[RPBE//rev-vdW-DF2] reaction Ru(CH2CHCHCH2)(PhEt)* → Ru(PhEt)* + CH2CHCHCH2* on Ru(0001) precovered with 7.5 NH per nm², 1.59 nm² cell, PhEt: ethylbenzene (remark: a lower path may have been missed; only an estimate, as no saddle converged): energy of the activated complex relative to the reactant in the gas phase = 3.29 eV
[RPBE//rev-vdW-DF2] the reaction HCOOH* → COOH* + H* on Mo(110) precovered with 2.7 CH2CHCH2 per nm², 1.12 nm² cell (remark: any barrier to entering the layer is left out): energy of the activated complex relative to the reactant in the gas phase = -0.07 eV